DFT results

Task: estimate the a collision-limit estimate on CCSD(T)//PBE0-D3(BJ) result for the gas-phase reaction SiMe3(iPr-amd) → SiMe3 + iPr-amd (iPr-amd: N,N'-diisopropylacetamidinato) (remark: not checked against measurements).
Answer: upper limit of log10 k∞ (k∞ in s⁻¹) at 200 °C -21.8, upper limit of log10 k∞ (k∞ in s⁻¹) at 300 °C -14.3 and upper limit of log10 k∞ (k∞ in s⁻¹) at 400 °C -9.1